compound; space group; theory; electron band mass [mₑ]
AgH4BiO4; P2/m; PBE+D3(BJ); 0.59